Formula  Symmetry  Case  Theory  Remark  Isotropic ²⁷Al hyperfine coupling a [MHz]  Axial ²⁷Al hyperfine coupling b (A∥ = a + 2b) [MHz]
wurtzite AlN  P63mc  Be on Al's site next to C on N's site, charge -1, spin 1/2, about C3v symmetry, nucleus: Al with 4 N at 1.89 to 1.90 Å, 4.79 Å from the atom with the most spin, mean of 3 alike  HSE  the isotropic part lacks core polarization  7.72  1.03
sapphire (alumina)  -  Zn on the Al site complexed with an O vacancy, charge 0, spin 1/2, about C1 symmetry, nucleus: Al with 5 O at 1.80 to 1.96 Å, 3.33 Å from the atom with the most spin  DD-PBE0 on HSE06 geometries  the isotropic part lacks core polarization  29.5  5.98